formula, space group, system, functional, result
A15 V3Pd, #223, -, r²SCAN, elastic shear modulus 91 GPa; tensile modulus 234 GPa
GeSi29N40, #6, -, r²SCAN, bulk modulus B 253 GPa
pyrochlore cadmium pyroantimonate, -, -, HSE06, computed E_gap 2.2 eV
NiRh3, #194, -, OFR2, computed E_gap 0.0 eV
Zr5Sn3, #193, -, r²SCAN+rVV10, elastic shear modulus 61 GPa; tensile modulus 155 GPa
ThSi2-type YSi2, I41/amd, (112) surface, "RPA, on RPBE's structures", ΔE_ads of CO at the RPA level -0.48 eV
sodium hexafluorobismuthate, #148, "neutral Bi vacancy, Bi-rich", r²SCAN+rVV10, energy of formation 13.8 eV
CaWO4, P2/c, -, r²SCAN, stabilisation energy of the self-trapped hole relative to the delocalised hole 0.811 eV; energy of the self-trapped hole level above the valence band maximum 2.15 eV